Compound, Symmetry, Case, Theory, Result
wurtzite-derived Mg2SbN3, Cmc21, -, AM05, ε_∞ (isotropic average) 5.429; long-wavelength refractive index n_∞ averaged over polarisation directions 2.330
tetragonal Cs2PoI6, I4/m, "biaxially strained by +4.5% in the (001) plane, cell otherwise fixed", r²SCAN+D3(BJ)-ATM, ε_∞ (isotropic average) 3.965; long-wavelength refractive index n_∞ averaged over polarisation directions 1.991; birefringence (n_e − n_o) 0.007